First-principles data

| compound | symmetry | case | theory | remark | result |
|---|---|---|---|---|---|
| AuIn3 | C2/m | -2.25% biaxial strain in the (001) plane | LDA | - | density of states within about 0.2 eV of the Fermi level 0.393 states/eV per atom |
| O4 Ti1 W1 | Cmmm | -2% axial strain in the [100] direction | PBEsol | - | density of states within about 0.2 eV of the Fermi level 0.611 states/eV per atom |
| HfVO4 | R-3m | - | MACE-MPA-0 (machine-learned potential) | without LO-TO splitting | highest zone-center phonon 559 cm-1 |
| epsilon-Ag3Sn | Pmmn | +3% biaxial strain in the (010) plane | PBEsol | - | density of states within about 0.2 eV of the Fermi level 0.281 states/eV per atom; mean in-plane stress, positive in tension 4.095 GPa |
| K1 La1 O6 Sn2 | Fm3̄m | - | PBEsol+D3 | - | volume 13.5 Å³/atom |
| ordered In₀.₇₅Al₀.₂₅N | Pm | +3% (001) biaxial strain, out-of-plane dimension fixed | LAK | - | electron effective mass 0.11 m_e |
| CuPt-ordered In₀.₅Ga₀.₅Sb | - | (0001) in-plane biaxial strain of -0.75% | r²SCAN | - | volume 31.7 Å³/atom |
| ordered InGa₀.₅Al₀.₅Se₃ | Cm | - | mBJ | - | theoretical smallest direct gap 1.351 eV |
| C1 Ge1 Sn2 | Pmm2 | P = 4.5 GPa | PBEsol | - | volume 20.0 Å³/atom |
| ordered Hf₀.₂₅Zr₀.₇₅S₂ | R3̄m | - | MACE-MPA-0 (machine-learned potential) | - | bulk modulus 84 GPa |
| ordered GeS₀.₂₅Se₀.₂₅Te₀.₅ | P2/m | - | optB88-vdW | - | theoretical smallest direct gap 0.423 eV |
| Ge2Si4C | Cm | -2% biaxial strain in the (010) plane | LDA | - | longest distance from Ge to its first shell of neighbours 2.377 Å; strain normal to the (010) plane 1.181 % |